vdW-DF2 gives ScNb4Fe5 (P4/mmm, No. 123) (uniaxially strained by +2.4% along [100]) a density of states within about 0.2 eV of the Fermi level of 0.866 states/eV per atom, a spin polarisation near the Fermi level of 59.24 % and a largest spin moment on one atom of 1.082 μB.
DFT-r2SCAN gives Sc3Se2S2 (C2/m, No. 12) a density of states within about 0.2 eV of the Fermi level of 0.436 states/eV per atom.
DFT-r2SCAN predicts that WCrNi (Imma) (+2% biaxial strain in the (010) plane, other dimensions held) has a density of states within about 0.2 eV of the Fermi level of 1.153 states/eV per atom and a mean in-plane stress, positive in tension of 11.81 GPa.
DFT (LDA) predicts that BaLaMn2S5 (P4/mmm) has a density of states within about 0.2 eV of the Fermi level of 0.463 states/eV per atom, a spin polarisation near the Fermi level of -18.13 %, a largest spin moment on one atom of 2.771 μB, a magnetocrystalline anisotropy (positive for an easy axis) of -0.021 meV/atom, a magnetocrystalline anisotropy per volume (positive for an easy axis) of -0.171 MJ/m³ and an orbital moment of the most magnetic element of 0.019 μB.
DFT-PBEsol gives V6GaFe (Pm-3) a density of states within about 0.2 eV of the Fermi level of 0.881 states/eV per atom.
DFT-r2SCAN predicts that Ta5C3P2 (R-3m, No. 166) (uniaxially strained by +1.5% along [0001]) has a density of states within about 0.2 eV of the Fermi level of 0.252 states/eV per atom, an energy relative to the unstrained cell of 2.936 meV/atom and a uniaxial stress, positive in tension of 4.850 GPa.
MS-PBEl predicts that Ca2TaSnO6 (R3, No. 146) has a density of states within about 0.2 eV of the Fermi level of 0.281 states/eV per atom.
DFT-r2SCAN predicts that V3GaC (Cmcm) (at 3 GPa) has a density of states within about 0.2 eV of the Fermi level of 0.566 states/eV per atom.
HISS predicts that PtNb2S4Se2 (C2/m) has a density of states within about 0.2 eV of the Fermi level of 0.116 states/eV per atom.
LAK predicts that δ-TaN (under 7.5 GPa) has a density of states within about 0.2 eV of the Fermi level of 0.398 states/eV per atom and a mean Fermi velocity of 10.21 10⁵ m/s.
SCAN+rVV10 gives Co3Pd2Fe3 (P3m1, No. 156) a density of states within about 0.2 eV of the Fermi level of 0.824 states/eV per atom, a spin polarisation near the Fermi level of -66.29 % and a largest spin moment on one atom of 2.919 μB.
LAK predicts that CuTi2Sb3 (P-4m2, No. 115) has a density of states within about 0.2 eV of the Fermi level of 0.679 states/eV per atom.
revTPSS predicts that PdNiSi2 (P4mm) has a density of states within about 0.2 eV of the Fermi level of 0.287 states/eV per atom and a mean Fermi velocity of 6.209 10⁵ m/s.
DFT (LDA) gives D1a MoNi4 (uniaxially strained by +1.5% along [110]) a density of states within about 0.2 eV of the Fermi level of 1.007 states/eV per atom.
DFT-r2SCAN gives Ni2Mo2AgCu3 (P4mm, No. 99) a density of states within about 0.2 eV of the Fermi level of 0.709 states/eV per atom.
DFT-PBEsol predicts that NbMoW5 (Cm, No. 8) (remark: doubtful: it relaxed to a cell whose proportions differ from the given one's by over 8%) has a density of states within about 0.2 eV of the Fermi level of 0.416 states/eV per atom.
SCAN gives LaAuZn2Si (Imm2, No. 44) (uniaxially strained by +2.4% along [100]) a density of states within about 0.2 eV of the Fermi level of 0.342 states/eV per atom.
DFT-PBEsol predicts that ε-Co3N (-0.5% (11-20) biaxial strain) has a density of states within about 0.2 eV of the Fermi level of 1.202 states/eV per atom, a spin polarisation near the Fermi level of -41.98 %, a largest spin moment on one atom of 0.833 μB, an energy relative to the unstrained cell of 0.543 meV/atom and a mean in-plane stress, positive in tension of -1.966 GPa.
PBEsol+D3(BJ) predicts that BaAu (Pnma, No. 62) (uniaxially strained by +1.5% along [010]) has a density of states within about 0.2 eV of the Fermi level of 0.635 states/eV per atom.
rev-vdW-DF2 gives Ta2MoS4Se2 (P-6m2) (+3% biaxial strain in the (0001) plane) a density of states within about 0.2 eV of the Fermi level of 0.630 states/eV per atom, an energy relative to the unstrained cell of 24.33 meV/atom and a mean in-plane stress, positive in tension of 6.327 GPa.
DFT-r2SCAN predicts that Y2AuMg (Fm-3m) (+1% biaxial strain in the (111) plane) has a density of states within about 0.2 eV of the Fermi level of 0.700 states/eV per atom, a mean Fermi velocity of 4.156 10⁵ m/s, an energy relative to the unstrained cell of 1.963 meV/atom and a mean in-plane stress, positive in tension of 1.276 GPa.
DFT-HSE06 predicts that VMo5N3 (P3m1, No. 156) has a density of states within about 0.2 eV of the Fermi level of 0.406 states/eV per atom.
r²SCAN+SOC predicts that hexagonal NbB2 has a density of states within about 0.2 eV of the Fermi level of 0.326 states/eV per atom.
DFT-PBEsol gives Sc2Sb (P4/nmm, No. 129) a density of states within about 0.2 eV of the Fermi level of 0.876 states/eV per atom.